Simulation summary

## NiGe2O5 (No. 146)
r2SCAN+U results
G: 66 GPa
elastic modulus (E): 173 GPa

## Ru4ZnSi3 (P4/mmm)
r²SCAN results
G: 121 GPa
elastic modulus (E): 314 GPa

## LiSc2Ag (No. 216)
r²SCAN results
width of the transparency window above the lowest plasmon: 0.00 eV
hyperbolic bandwidth: 0.00 eV
chroma in the L*a*b* color space: 6
CIE 1976 lightness (L*): 81
CIELAB red–green component: 5
b*: 0.0

## Li3Sr2InO4 (No. 160)
r²SCAN results
density: 4.27 g/cc
ΔE vs. competing phases: 151 meV/atom
cohesive energy (E_coh): 4.30 eV atom⁻¹